| formula | space group | case | functional | remark | result |
|---|---|---|---|---|---|
| SrSnSiO5 | C2/c | at 300 K | r²SCAN | - | median free path (heat carriers) 7.0 nm; median speed (heat carriers) 2.8 km/s; median lifetime (heat carriers) 2.6 ps |
| HoCuPb | P6_3mc | electron transport | r2SCAN+SOC | The undoped crystal's own electrons and holes change the coefficient by 10 μV/K or more up to 10²¹ per cm³ at 300 K, up to 10²¹ at 600 K and up to 10²¹ at 900 K, and the second set's often at heavier doping and lower temperature too. Those values hang on the overlap, and on giving electrons and holes the same relaxation time. r2SCAN can close a real gap. In the DFT code and without spin-orbit coupling, HSE06 gives these bands no gap | Seebeck coefficient at 300 K (doping 1e+18 per cm³) -15 μV/K; Seebeck coefficient at 300 K (doping 1e+19 per cm³) -15 μV/K; Seebeck coefficient at 300 K (doping 1e+20 per cm³) -15 μV/K; Seebeck coefficient at 300 K (doping 1e+21 per cm³) -14 μV/K |